Formula  System  Method  Remark  Quadrupole coupling C_Q of ⁶⁷Zn [MHz]
low-density a-InGaZnO4 model with ρ = 5.24 g·cm⁻³  Zn atom (bonded to 4 O at 1.94 to 2.08 Å), melt-quench model no. 8, without defects  r2SCAN with semicore states  such values missed their lab check; a learned potential made the glass  22.0